First-principles data

Crystal & Space group & System & Functional & Result \\
\hline
Co8MnY3 & R3m & - & r2SCAN & ρ 7.44 g cm⁻³; decomposition energy (negative if stable) 52 meV per atom; cohesive energy 4.55 eV per atom; density of states at the Fermi level 0.82 per eV per atom \\
La5BaTe8 & I-4 & - & r²SCAN+rVV10 & ρ 6.62 g cm⁻³; decomposition energy (negative if stable) 5 meV per atom; cohesive energy 5.01 eV per atom; density of states at the Fermi level 0.63 per eV per atom \\
InAu16Y15 & Fm-3m & ISPIN = 1 & r2SCAN & ρ 10.43 g cm⁻³; cohesive energy 4.62 eV per atom; density of states at the Fermi level 0.522 per eV per atom \\
Ga2Ta5Si & I4/mcm & - & revTPSS & ρ 13.83 g cm⁻³; density of states at the Fermi level 0.42 per eV per atom \\
Heusler InTiPd2 & - & - & r²SCAN+rVV10 & ρ 9.62 g cm⁻³; decomposition energy (negative if stable) -29 meV per atom; cohesive energy 4.74 eV per atom; density of states at the Fermi level 0.83 per eV per atom \\
KP3O8 & P-3 & - & r2SCAN & ρ 2.90 g cm⁻³; decomposition energy (negative if stable) 11 meV per atom; cohesive energy 5.06 eV per atom \\
VS2I2 & P-1 & - & r²SCAN+D4 & ρ 4.36 g cm⁻³ \\
CuCd2P2O8 & P21/c & - & r²SCAN+U & ρ 5.10 g cm⁻³; decomposition energy (negative if stable) 17 meV per atom \\
Zr2GeAsTe2 & P-4m2 & - & r²SCAN+D4 & ρ 6.75 g cm⁻³; decomposition energy (negative if stable) 21 meV per atom; density of states at the Fermi level 0.25 per eV per atom \\
ZnNi2La2 & Immm & - & r2SCAN & ρ 7.52 g cm⁻³; decomposition energy (negative if stable) 3 meV per atom; cohesive energy 4.05 eV per atom; density of states at the Fermi level 0.77 per eV per atom \\
ZnCu2Y2 & Immm & - & r2SCAN & ρ 6.29 g cm⁻³; decomposition energy (negative if stable) 23 meV per atom; cohesive energy 3.78 eV per atom; density of states at the Fermi level 0.65 per eV per atom \\
BeNb4C2 & C2/m & - & r2SCAN & ρ 7.16 g cm⁻³; decomposition energy (negative if stable) 193 meV per atom; cohesive energy 6.73 eV per atom; density of states at the Fermi level 0.50 per eV per atom \\